First-principles data

CuH8C10O4F6 [P-1] by r2SCAN+rVV10 => E_f -0.78 eV/atom
La5Sn3P [P63/mcm] by DFT (r2SCAN) => E_f -1.12 eV/atom
TlCuTeSe3 [Cmcm] by r2SCAN+rVV10 => E_f -0.18 eV/atom
MgNi2AsO6 [P1] by r2SCAN+U => E_f -1.64 eV/atom
CrMn [Imma] by DFT (r2SCAN) => E_f 0.02 eV/atom
NaUBr6 [C2] by r2SCAN+U => E_f -1.50 eV/atom
Cs2MgH4 [Pnma] by DFT (r2SCAN) => E_f -0.33 eV/atom
Ba2PuTcO6 [Fm-3m] by DFT (r2SCAN) => E_f -2.87 eV/atom